Q: What does PBEsol on HSE06 geometries give for the complex formed by an oxygen interstitial defect and a substitutional chlorine impurity at the carbon site (O$_\text{i}$–Cl$_\text{C}$) in 4H-silicon carbide [P6$_3$mc, #186] (4H polytype, charge 0, spin 1/2, on the quasi-cubic site of C, about Cs symmetry, nucleus: C with 4 Si at 1.85 to 1.89 Å, 1.85 Å from the atom with the most spin, mean of 2 alike)?
A: The isotropic ¹³C hyperfine coupling constant is 55.9 MHz, the axial component b of the carbon-13 hyperfine tensor (A∥ = a + 2b) is 1.58 MHz and the net spin within the atom's Voronoi cell is 0.034 electrons.

Q: What does r²SCAN give for a substitutional phosphorus impurity at the aluminum site (P$_\text{Al}$) in YAG garnet (24d Wyckoff site with 4 oxygen neighbors, average site–O distance 1.77 Å)?
A: The Q$_{Bader}$(P), q = +2 is 3.89 e and the Q$_{Bader}$(P), q = 0 is 2.31 e.

Task: estimate the HSE06 on r²SCAN geometries result for an O atom (bonded to 1 In and 2 Ga at 1.84 to 2.18 Å) in amorphous InGaZnO4 of low density (5.53 g/cm³) (defect-free, quenched sample 2) (remark: such values missed their lab check; a learned potential made the glass).
Answer: C_Q(¹⁷O) 4.97 MHz

Q: What does r²SCAN on r²SCAN+rVV10 geometries give for an S atom (in OS; bonded to O, and to Ni and Al of the surface) of reacted SOCl2 (split into OS (on Al and Ni) and 2 × Cl (on Al and Ni)) on bare NiAl(110) (coverage 1.08 per nm²) (remark: other products may be lower)?
A: The ground-state Bader charge of S is 0.00 e, the Bader charge on S in the core-hole state, including the charge of the hole is -0.03 e and the number of electrons gained by the adsorbate on core-hole formation from Bader analysis, which overestimates the charge transfer is 0.77.